Compound	Space group	Functional	Formation energy [eV per atom]
Cu2ZnSnTe2Se2	C2	HSEsol	-0.41
BiMgVO5	P21/c	r2SCAN+U	-2.33
V2GeN	P63/mmc	r2SCAN	-0.81
melilite-type barium magnesium disilicate	-	r2SCAN	-3.22